First-principles data

We ran HSE06 on ordered Cs₁.₅K₀.₅AgAs (space group Pm, No. 6) and found that its conduction-band effective mass is 0.32 m0. We ran r2SCAN on ordered GaP₀.₅As₀.₂₅Sb₀.₂₅ (space group P-4m2, No. 115) and found that its conduction-band effective mass is 0.09 m0. We ran PBEsol on Fr₂AgBiBr₂Cl₄ (space group I4/mmm, No. 139) and found that its conduction-band effective mass is 0.33 m0. When CsLi₂AsBr₆ (space group R-3, No. 148) is calculated with LDA, the conduction-band effective mass is 0.82 m0. We ran LAK on Mg₂SrBr₆ (space group P-62m, No. 189) and found that its conduction-band effective mass is 0.32 m0. We ran r2SCAN on CaLaS₂F (space group P4/nmm, No. 129) and found that its conduction-band effective mass is 0.46 m0. When SrZrO₂Te (space group P4mm, No. 99) is calculated with TASK, the conduction-band effective mass is 0.43 m0. When LaLuNb₂O₈ (space group I-4, No. 82) is calculated with r2SCAN (remark: doubtful), the conduction-band effective mass is 2.40 m0.